First-principles data

Compound; Case; Method; Remark; Average chain tilt angle with respect to the surface normal [degrees]
adsorbate-free Au(111) surface; ordered monolayer of the alkyne C8H6 (R-C≡CH → RCC* + ½ H2, R = phenyl), grafting density 4.58 molecules/nm², 2 per simulation cell; rev-vdW-DF2; "this kind of calculation missed its lab check; such tilts were far too large; without the herringbone reconstruction"; 18
clean wz-ZnO(10-10) surface; ordered monolayer of the amine C12H27N (R-NH2 → RNH2*, R = dodecyl), grafting density 4.47 molecules/nm², 3 per simulation cell; rev-vdW-DF2; "this kind of calculation missed its lab check; such tilts were far too large"; 39.3
clean MgO(100) surface; ordered monolayer of the phosphonic acid C10H6F17O3P (R-PO(OH)2 → RPO3H* + H*, R = 1H,1H,2H,2H-perfluorodecyl, H* on a surface anion), grafting density 3.79 molecules/nm², 2 per simulation cell; rev-vdW-DF2; "this kind of calculation missed its lab check; such tilts were far too large; protons moved, so the layer isn't quite the equation's product; the molecules pull a cation off the surface, and may etch it"; 22.5
bare rutile GeO2(110); ordered monolayer of the thiol C10H5F17S (R-SH → RS* + H*, R = 1H,1H,2H,2H-perfluorodecyl, H* on a surface anion), 2.24 molecules per nm², 2 per cell; rev-vdW-DF2; "this kind of calculation missed its lab check; sensitive to the slab's thickness; such tilts were far too large"; 53.5
bare Nb(110); ordered monolayer of the carboxylic acid C9H18O2 (R-COOH → RCOO* + ½ H2, R = octyl), 3.72 molecules per nm², 2 per cell; rev-vdW-DF2; "this kind of calculation missed its lab check; such tilts were far too large; a carboxylate has bent over, and binds through its carbon too"; 49.5